| Compound | Symmetry | System | Theory | Remark | Mean electron effective mass [m_e] |
|---|---|---|---|---|---|
| Ge2 Se1 Te1 | - | 2D form, +3% uniaxial strain along a shortest lattice vector, other dimensions held | DFT-HSE06 | - | 0.11 |
| MoWTe4 (molybdenum tungsten telluride) | P-6m2 | - | r²SCAN+rVV10 | doubtful | 0.48 |
| NaHSe | P4/nmm | - | r²SCAN+D4 | - | 0.40 |
| C4H9NSe3 | P212121 | - | r²SCAN+D4 | - | 1.70 |
| TeSe3O | P1 | +3% biaxial strain in the (001) plane, other dimensions held | TASK | doubtful | 1.17 |
| Al2 As1 Ga3 P4 | R3m | +1.5% biaxial strain in the (0001) plane | TPSS | doubtful | 0.18 |
| BaSbAsO6 | P-31m | - | DFT-r2SCAN | - | 0.57 |
| B2 C8 Hg1 N8 | P-3m1 | - | r²SCAN+D3(BJ) | - | 1.31 |
| C2H6Se6 | P21/c | -0.5% uniaxial strain along [010] | rVV10 | - | 1.28 |
| R-phase BFO | - | +1.8% shear strain between [1-100] and [11-20] | DFT-r2SCAN | - | 3.75 |
| Al1 B1 N2 | Pca21 | -1.5% biaxial strain in the (001) plane | TPSS | - | 0.52 |
| InAl6P7 (indium aluminum phosphide) | R3m | -1% uniaxial strain along [11-20] | DFT-PBEsol | - | 0.33 |
| LiNO3 | R-3c | +0.5% uniaxial strain along [1-100] | DFT-PBEsol | - | 3.77 |
| C2 Cl4 N3 P1 | Cmcm | at 1 GPa | r²SCAN+D3(BJ) | doubtful | 3.51 |
| Ba1 S4 Se2 Ta2 | Cm | at 0.5 GPa | DFT-PBEsol | doubtful | 1.10 |
| K2ZrTiO6 (potassium zirconium titanium oxide) | Cm | +1.6% uniaxial strain along [100] | DFT-HSE06 | - | 1.48 |
| O2 Pb2 Se2 Zr1 | I4/mmm | +3% uniaxial strain along [110] | DFT-HSE06 | - | 0.28 |
| CdZn3S2Se2 | Cmm2 | - | DFT-HSE06 | - | 0.16 |
| AsSe2 | C2 | - | DFT (LDA) | - | 0.85 |
| S7 Se1 Sn3 Ti1 | R3m | - | MVS | - | 0.69 |
| Ag1 Cd1 P1 S4 | I-4 | on the lattice of NaCdPS4 | DFT-HSE06 | - | 0.26 |
| Ga1 In2 S1 Se2 | P3m1 | at 1.5 GPa | HLE17 | - | 0.17 |
| MgHgZn4Te6 (magnesium mercury zinc telluride) | P3m1 | - | DFT-r2SCAN | - | 0.10 |
| Al1 Ge2 O7 Sc1 | C2 | - | DFT-HSE06 | - | 0.42 |